formula & space group & system & method & remark & result \\
\hline
MgNi$_{2}$O$_{4}$ & Cmcm, orthorhombic & neutral missing Ni atom (VNi), simulation box of 42 atoms & r²SCAN & - & density of states within about 0.4 eV of the Fermi level 0.222 states/eV per atom; net spin moment of the cell 8 μB; largest spin moment on one atom 1.141 μB \\
AgCu3Zn4 & P4/mmm & Au substituting for Cu (site 3 of 3), 1 in 12 & DFT-LDA & - & density of states within about 0.4 eV of the Fermi level 0.254 states/eV per atom \\
P$_{2}$SbSr$_{4}$ & I$\bar{4}$2d, tetragonal & neutral Sb-on-P antisite defect (SbP), simulation box of 28 atoms & r²SCAN & - & density of states within about 0.4 eV of the Fermi level 0.729 states/eV per atom \\
PtSSe$_{2}$Y$_{4}$ & P2/m, monoclinic & Y-site Lu (LuY) (next to 1 Pt, 2 S and 3 Se), sublattice concentration 1/16 & r²SCAN & - & density of states within about 0.4 eV of the Fermi level 0.534 states/eV per atom \\
orthorhombic Co$_{2}$Si & - & Si-site Fe (FeSi), sublattice concentration 1/8 & HSE & doubtful: the cells may be in different spin or electronic states, so their differences needn't come from the stated change & density of states within about 0.4 eV of the Fermi level 0.240 states/eV per atom; spin polarisation near the Fermi level -1.62 %; net spin moment of the cell 22.75 μB; largest spin moment on one atom 3.260 μB \\
Ag$_{4}$Al$_{3}$ & R3m, rhombohedral & - & r²SCAN+SOC & doubtful & density of states within about 0.4 eV of the Fermi level 0.243 states/eV per atom \\
L12-ordered CrPt$_{3}$ & - & Cr-site Ag (AgCr), sublattice concentration 1/8 & LDA (VWN) & - & density of states within about 0.4 eV of the Fermi level 1.138 states/eV per atom; spin polarisation near the Fermi level 54.56 %; largest spin moment on one atom 2.606 μB \\
CsCl-type AlPd & - & Pd-site Ga (GaPd), with 25% gallium & WC & - & density of states within about 0.4 eV of the Fermi level 0.274 states/eV per atom \\
CsCl-type RuSi & - & Si-site Re (ReSi), sublattice concentration 1/16 & r²SCAN+D3(BJ)-ATM & - & density of states within about 0.4 eV of the Fermi level 0.198 states/eV per atom; spin polarisation near the Fermi level 10.09 %; net spin moment of the cell 2.292 μB; largest spin moment on one atom 1.500 μB \\
CNb$_{3}$Si & Cmcm, orthorhombic & - & MS2 & - & density of states within about 0.4 eV of the Fermi level 0.426 states/eV per atom \\
Fe5Pt4Pd & P2/m & - & HISS & - & density of states within about 0.4 eV of the Fermi level 0.247 states/eV per atom; spin polarisation near the Fermi level -37.36 %; largest spin moment on one atom 3.562 μB \\
Hf2Si & I4/mcm & Ir substituting for Si, 1 in 8 & r²SCAN & - & density of states within about 0.4 eV of the Fermi level 0.628 states/eV per atom \\